{"compound": "PdPtSb2(10-10) surface", "space_group": "No. 164", "system": "3.6 Å thick film", "method": "rev-vdW-DF2", "density of states within about 0.2 eV of the Fermi level [states/eV per atom]": 0.937}
{"compound": "HfTaC2(100) surface", "space_group": "No. 129", "system": "8.0 Å thick film", "method": "HSE12s", "density of states within about 0.2 eV of the Fermi level [states/eV per atom]": 0.234}
{"compound": "Ti3GaN", "space_group": "No. 127", "method": "hybrid DFT (HSE06)", "density of states within about 0.2 eV of the Fermi level [states/eV per atom]": 0.505}
{"compound": "MgTi2Ir2", "space_group": "No. 127", "method": "DFT (r2SCAN)", "density of states within about 0.2 eV of the Fermi level [states/eV per atom]": 0.616}
{"compound": "PtNiS4", "space_group": "No. 10", "system": "2D form, 2-layer slab", "method": "rev-vdW-DF2", "density of states within about 0.2 eV of the Fermi level [states/eV per atom]": 0.319}
{"compound": "CaPd4Sn2(101) surface", "space_group": "No. 140", "system": "5.8 Å thick film", "method": "DFT-LDA", "density of states within about 0.2 eV of the Fermi level [states/eV per atom]": 0.415}
{"compound": "Mg2RuSn", "space_group": "P63/mmc", "system": "(0001) surface, 8.6 Å film", "method": "hybrid DFT (HSE06)", "density of states within about 0.2 eV of the Fermi level [states/eV per atom]": 0.475}
{"compound": "NiCu4Al5", "space_group": "P4/mmm", "system": "(101) surface, 5.8 Å film", "method": "DFT (PBEsol)", "remark": "doubtful", "density of states within about 0.2 eV of the Fermi level [states/eV per atom]": 0.429}
{"compound": "Zr3N2(11-20) surface", "space_group": "No. 160", "system": "4.8 Å thick film", "method": "DFT-LDA", "density of states within about 0.2 eV of the Fermi level [states/eV per atom]": 0.846}
{"compound": "CaMgNi2In4(010) surface", "space_group": "No. 38", "system": "6.3 Å thick film", "method": "DFT (PBEsol)", "density of states within about 0.2 eV of the Fermi level [states/eV per atom]": 0.601}
{"compound": "MgIn2", "space_group": "Cm", "system": "(010) surface, 5.0 Å film", "method": "DFT (r2SCAN)", "remark": "doubtful", "density of states within about 0.2 eV of the Fermi level [states/eV per atom]": 0.327}
{"compound": "V3W5(110) surface", "space_group": "No. 123", "system": "6.5 Å thick film", "method": "r2SCAN+SOC", "density of states within about 0.2 eV of the Fermi level [states/eV per atom]": 1.030}